Simulation summary

RPBE at r2SCAN's lattice predicts that N on O's site next to Si on In's site in bixbyite In2O3 in Ia-3 (charge +3, C1 symmetry, local vibrational mode: the 2nd highest of 6, shared by the defect's N and Si) (remark: its lab check passed, but had no case like this) has a harmonic vibrational frequency of 769 cm^-1.